DFT-r2SCAN predicts that Ti2CrCoIr2Ga2 in P-4m2 has a g(EF) of 0.15 per eV per atom.
r2SCAN+U predicts that Sr4YTi5O15 in C2/m has a g(EF) of 0.15 per eV per atom.
DFT-r2SCAN predicts that SrAu3Ga5 in Cmcm, No. 63 has a g(EF) of 0.26 per eV per atom.
DFT-r2SCAN predicts that Rh5Zn2SiB2 in P4/mbm, No. 127 has a g(EF) of 0.20 per eV per atom.